rhombohedral Ti2CoCuAl4 (R-3m); SevenNet-l3i5 (machine-learned potential); B0: 121 GPa